Simulation summary

Formula  Case  Functional  Remark  Isotropic ²⁷Al hyperfine coupling a [MHz]  Axial ²⁷Al hyperfine coupling b (A∥ = a + 2b) [MHz]
w-aluminum nitride  C–C defect pair (CN–CN), charge +1, spin 1/2, about Cs symmetry, nucleus: Al with 3 N at 1.86 to 1.91 Å and 1 C at 2.16 Å, 2.16 Å from the atom with the most spin, mean of 2 alike  DFT-HSE06  this charge is never the stable one; the isotropic part lacks core polarization  71.4  9.22
sapphire (aluminium oxide)  F–Hf defect pair (FO–HfAl), charge +1, spin 1/2, about C1 symmetry, nucleus: Al with 6 O at 1.84 to 2.00 Å, 3.61 Å from the atom with the most spin  PBEsol on HSE06 geometries  the isotropic part lacks core polarization  24.2  1.00